| crystal | space group | case | method | E_vac − EF [eV] |
|---|---|---|---|---|
| SrPd5 | P6/mmm | (10-11) surface, ending in half a plane of Pd over Pd and Pd | r2SCAN | 4.44 |
| (110)-oriented fluorite-type Sn2Pt surface | - | top layer half a plane of Sn2Pt, then Sn2Pt | r2SCAN | 4.42 |
| (100)-oriented ordered NiGe0.75Si0.25 surface | Pm | top layer half a plane of Ge, then Ni | r2SCAN | 4.77 |
| (001)-oriented Cu2CeGe2 surface | I4/mmm | top layer half a plane of Ce, then Ge | r2SCAN | 2.57 |